Simulation summary

formula; symmetry; system; method; specific surface energy [J/m^2]
(112̄0) trigonal Fe₅Ge surface; P3̄m1, trigonal; 6.0-Å-thick slab; r²SCAN; 2.1